Simulation summary

Q: What does HSE give for dihafnium silicide (Hf₂Si) (#140)?
A: The density of electronic states g(E) within roughly 0.2 eV on either side of the Fermi level is 0.254 states/eV per atom.

Q: What does optPBE-vdW give for WPdNi2Ge2 (P4mm)?
A: The density of electronic states g(E) within roughly 0.2 eV on either side of the Fermi level is 0.765 states/eV per atom.

Task: estimate the GGA-PBEsol result for InYPo₂ (#166).
Answer: density of electronic states g(E) within roughly 0.2 eV on either side of the Fermi level 0.130 states/eV per atom, arithmetic mean of the Voigt and Reuss shear moduli 20.27 GPa, VRH Young's modulus 50.50 GPa, single-crystal elastic constant C11 55.65 GPa, single-crystal elastic constant C12 14.96 GPa and single-crystal elastic constant C13 25.03 GPa

Q: What does HSE give for Co₃PtNi₂ (#10) (remark: doubtful: it includes the strain energy of another functional's geometry)?
A: The formation enthalpy is -0.20 eV per atom.